Simulation summary

When neutral S_{i} in ordered MoS0.5Se1.5 in P3m1 (24 atoms/cell) is calculated with rev-vdW-DF2, the largest shift of a host atom is 1.486 Å. When the (110) surface of orthorhombic tridymite (SiO2) in C2221 (13.1 Å film) is calculated with PBEsol+D3(BJ), the ionization energy is 6.88 eV. Measurements on SiO2 (amorphous) find an ionisation energy of 9.4 eV. We ran DFT-PBEsol on a Pt3Ge(010) slab in C2/m (thickness t = 3.9 Å) and found that its work function is 5.33 eV. When a two-dimensional crystal of HfPtSSe3 in Cm (1-layer) is calculated with PBE+D3(BJ), the mean electron mass is 0.39 m_e. We ran PBE+D3(BJ) on P substituting for Se (site 3 of 5) in Hf4Se5Te3 in Cm (20% P) and found that its lattice constant a is 25.21 Å, its lattice constant b is 3.737 Å, its lattice constant c is 6.509 Å, its mean distance from the doped site to its 3 nearest neighbours is 2.566 Å and its change in volume per atom is -3.761 %. We ran DFT-PBE on a neutral C vacancy (5-fold site) in KLaC4 in C2 (24-atom cell) and found that its net spin moment of the cell is 2 μB and its largest spin moment on one atom is 1.523 μB. When neutral As_{In} (site 3 of 3) in In3Al3PAs5 in P3m1 (relative to the pure elements, supercell of 36 atoms) is calculated with DFT-PBEsol (remark: doubtful: it includes the strain energy of another functional's geometry), the defect formation energy is 1.39 eV. We ran WC on the (10-11) surface of lonsdaleite (C) in P63/mmc (6.8 Å film, hydrogen-capped) and found that its ionization energy is 3.52 eV.